With SevenNet-0 (machine-learned potential), we obtain for CaZn2O3 in I4/mmm, tetragonal a bulk modulus K of 134 GPa.
Calculations on bct In (P = 2 GPa) with PBEsol yield an ab-plane electron-phonon resistivity at 300 K of 5.994 μΩ·cm, a c-axis electron-phonon resistivity at 300 K of 6.535 μΩ·cm, an electron-phonon coupling parameter of 0.786 and a mean free path of electrons at 300 K of 11.32 nm. Experimentally, In (I4/mmm) at ambient pressure has a resistivity of 8.33 μΩ cm (in the basal plane, 298 K) and an electron–phonon coupling constant of 0.81 (empirical, from tunnelling, Tc and specific heat). Experimentally, In (tetragonal, I4/mmm) at ambient pressure has a resistivity of 8 μΩ cm (single crystal, along c, 298 K).